Ti6SnN3 (space group Cmcm, #63), compare: mixture / DFT-LDA / calculated Eg (LDA): 0.00 eV
MnFe4CoRh2 (space group P4mm, #99), compare: elements / DFT-LDA / calculated Eg (LDA): 0.00 eV